Simulation summary

cadmium mercury sulfide (CdHgS2), slab cut parallel to the (11-20) plane, ~8 Å thick ({110} of the parent cubic lattice), outermost S replaced by Te; HSE06@PBE; ionization energy 5.3 eV
α-quartz germanium dioxide in P3_121, no. 152, (0001) facet, 5.7 Å thick; PBE (remark: doubtful: it includes the strain energy of another functional's geometry); surface energy 1.6 J/m²
BAlSb2 in R3m, no. 160, (11-20) facet, 8.1 Å thick; LDA; ionization energy 4.9 eV
rocksalt magnesium oxide; PBE; calculated smallest direct gap 4.691 eV; vs measured: band gap = 8.0 eV (rock-salt, approximate value)
titanium molybdenum nitride (TiMoN2) in P6_3/mmc, no. 194, neutral Ti vacancy, relative to the pure elements, supercell of 32 atoms; PBEsol; formation energy 3.9 eV
cadmium zinc oxide (CdZnO2) in R3m, no. 160, neutral Zn vacancy, 28 atoms per supercell; PBEsol (remark: doubtful: the moment doesn't fit the electron count, so bands are partly filled on this k-mesh); net spin moment of the cell 1.756 μB; largest spin moment on one atom 0.208 μB
ZrSSe, Sb substituting for S in a sheet, 1 in 12; r2SCAN (remark: doubtful); substitution energy 3.4 eV
spinel MgRh2O4 in Fd-3m, Cu substituting for Mg, 1 in 8; PBE; substitution energy 4.1 eV
iron, slab cut parallel to the (110) plane, about 10 Å thick, with ruthenium in place of the outermost iron; PBE; density of states within about 0.2 eV of the Fermi level 1.222 states/eV per atom; spin polarisation near the Fermi level 9.50 %; largest spin moment on one atom 2.446 μB
ruthenium in Fm-3m, no. 225; revPBE; density of states within about 0.4 eV of the Fermi level 1.082 states/eV per atom
MgFeO2 in R-3m, (11-20) surface, 5.9 Å film; PBEsol (remark: doubtful); density of states within about 0.2 eV of the Fermi level 0.170 states/eV per atom; spin polarisation near the Fermi level -92.98 %
iron gallium oxide (Fe3GaO6) in R3, no. 146; LDA; largest spin moment on one atom 3.929 μB